Calculated properties

Crystal, Space group, Theory, Remark, Energy relative to the Cm structure [meV/atom]
SrSnSe₂, P4/mmm, DFT (LDA), doubtful: it includes the strain energy of another functional's geometry, -6.68
ordered ZnS₀.₅Se₀.₅, R3m, PBEsol+D3, doubtful: it includes the strain energy of another functional's geometry, 3.40